DFT results

At the RPBE level, the La-Fe-Zn compound LaFeZn₂ (space group P4/mmm, No. 123) (remark: not the ground state; doubtful) shows a DOS within ~0.2 eV of EF of 1.049 states/eV per atom.
At the PBEsol level, indium aluminum nitride (In₂AlN₃) (space group P3m1, No. 156) shows a volume of 14 Å³ per atom.